Calculated properties

Q: What does optB86b-vdW give for GaMgNiRu [Pmmm]?
A: The mean density of states in a window of roughly ±0.2 eV centred on E_F is 0.453 states/eV per atom, the average band velocity magnitude at E_F is 4.432 10⁵ m/s, the ħω_p (directional average) is 4.746 eV and the direction-averaged ρλ is 12.80 10⁻¹⁶ Ω m².

Task: estimate the r2SCAN+D3(BJ) result for Pd3TeS3Se2 [Cm].
Answer: mean density of states in a window of roughly ±0.2 eV centred on E_F 0.375 states/eV per atom

Q: What does PBEsol+D3(BJ) give for ζ′-Au₅Sn?
A: The mean density of states in a window of roughly ±0.2 eV centred on E_F is 0.280 states/eV per atom.

Task: estimate the HSE06 result for In₂NTi₆ [P3̄m1].
Answer: mean density of states in a window of roughly ±0.2 eV centred on E_F 0.816 states/eV per atom

Task: estimate the LDA result for PtS₂Se₂Ti [P3̄m1] (at 6 GPa).
Answer: mean density of states in a window of roughly ±0.2 eV centred on E_F 0.241 states/eV per atom

Q: What does r²SCAN give for In₂LaNi₄Sc [P6̄m2]?
A: The mean density of states in a window of roughly ±0.2 eV centred on E_F is 0.649 states/eV per atom.

Task: estimate the r²SCAN result for Pd2PtAl [P4/mmm].
Answer: mean density of states in a window of roughly ±0.2 eV centred on E_F 0.444 states/eV per atom, average band velocity magnitude at E_F 6.633 10⁵ m/s, polycrystalline shear modulus in the Voigt-Reuss-Hill approximation 63.50 GPa, modulus of elasticity (Hill average) 172.2 GPa, elastic tensor component C11 283.2 GPa and elastic tensor component C12 134.8 GPa

Q: What does TASK give for Hg₄Se₂SnTe₃ [Cm]?
A: The mean density of states in a window of roughly ±0.2 eV centred on E_F is 0.186 states/eV per atom.

Task: estimate the r²SCAN result for CaCu₄P₂ [R3̄m].
Answer: mean density of states in a window of roughly ±0.2 eV centred on E_F 0.185 states/eV per atom

Task: estimate the AM05 result for B₂NNi₂Sr [I4/mmm].
Answer: mean density of states in a window of roughly ±0.2 eV centred on E_F 0.490 states/eV per atom

Task: estimate the HISS result for NiSiSr [P4/nmm] (+1% biaxial strain in the (001) plane).
Answer: mean density of states in a window of roughly ±0.2 eV centred on E_F 0.566 states/eV per atom, energy relative to the unstrained structure 0.310 meV/atom and average in-plane stress (tensile positive) 0.722 GPa

Q: What does BEEF-vdW give for C₂HfN₂Zr₃ [Cmmm]?
A: The mean density of states in a window of roughly ±0.2 eV centred on E_F is 0.263 states/eV per atom.